Ga$_{2}$Al$_{3}$CoSc$_{3}$ (P$\bar{6}$2m, #189) by r²SCAN => formation energy -0.69 eV per atom
RuWNbTi (Pmmm, #47) by GGA-PBEsol => phonon-limited resistivity at 300 K 8.9 μΩ cm
ZnTe (P6$_{4}$22, #181), shear strain of +2.25% between the [0001] and [1$\bar{1}$00] directions by HSE => mean distance to the nearest neighbour 2.684 Å, shortest distance from Zn to its first shell of neighbours 2.680 Å, longest distance from Zn to its first shell of neighbours 2.717 Å
KGeBi (R3m, #160) by GGA-PBEsol => formation energy -0.18 eV per atom
Ca1 O6 Pb1 Sr1 Zr1 (R3), +0.8% uniaxial strain along [1-100] by GGA-PBEsol => lowest optical phonon at the zone centre (negative if imaginary) 105.2 cm⁻¹, mean electronic relative permittivity 5.082, long-wavelength refractive index (mean over directions) 2.254
ordered CdSe$_{0.5}$Te$_{0.5}$ (I$\bar{4}$2d, #122) by PET-OMat-S (machine-learned potential) => formation energy -0.54 eV per atom
AlZnRh$_{2}$ (Fm$\bar{3}$m, #225), +1% [001] uniaxial strain by GGA-PBEsol => volume 13.1 Å³ per atom
Ga$_{2}$InYN$_{4}$ (P3m1, #156) by GGA-PBEsol => electron effective mass 0.13 electron masses